Compound  Symmetry  Theory  Remark  Enthalpy of formation [eV atom⁻¹]  measured
TaB3  R-3m  SCAN  doubtful: it includes the strain energy of another functional's geometry  -0.45  -
VCoGe2  P4/nmm  vdW-DF2  -  0.09  -
PbCdTe2  P3m1  PET-MAD-S 1.6 (machine-learned potential)  -  -0.42  -
PtRh4  I4/m  SevenNet-0 (machine-learned potential)  -  -0.02  -
Re3Si  Pm-3n  LAK  -  0.21  Re3Si (phase not stated): formation enthalpy -12.6 kcal/mol (298 K)
Sn3STe2  Cm  DFT (PBEsol)  -  -0.34  -
ordered AlAs0.375Sb0.625  R3m  MACE-MPA-0 (machine-learned potential)  -  -0.25  -
Cs4SrCaMg2Bi4  Ama2  DFT-LDA  doubtful: it includes the strain energy of another functional's geometry  -0.72  -
Ga2Sb4N3P3  P3m1  rev-vdW-DF2  -  0.24  -
Ti4Mn3Ru  Pmmm  DFT (PBEsol)  -  -0.41  -
Zr3TiIn2C2  P3m1  WC  doubtful: it includes the strain energy of another functional's geometry  -0.78  -
In5GaAlSb7  R3m  PET-MAD-S 1.6 (machine-learned potential)  -  -0.02  -